When a substitutional lead atom in gray tin (elemental tin) (1/32 substitution) is calculated with HSE06 hybrid DFT, the substitution energy is 0.34 eV. When oxygen at the nitrogen position (site 1 of 3) in trigonal Al5As3BN3 [P3m1] (1/12 substitution) is calculated with r2SCAN meta-GGA, the cell parameter a is 3.441 Å, the unit-cell edge length c is 17.27 Å, the mean dopant-site bond length (CN = 4) is 2.060 Å and the relative change in volume per atom is 0.778 %. We ran OFR2 on orthorhombic CaCu2O3 [Pmmn] and found that its density of electronic states g(E) within roughly 0.4 eV on either side of the Fermi level is 0.285 states/eV per atom. We ran DFT-LDA on a neutral tungsten antisite on the niobium site in rhombohedral Nb3W [R-3m] (32-atom simulation cell, Nb-rich chemical potentials) (remark: doubtful: it includes the strain energy of another functional's geometry) and found that its formation energy is 0.01 eV.